Q: What does DFT-PBEsol give for TiGeSi (space group C2/c) (-1.6% equibiaxial strain in (001))?
A: The maximum first-shell Si–neighbour separation r_max is 2.783 Å and the strain perpendicular to the (001) plane is 0.503 %.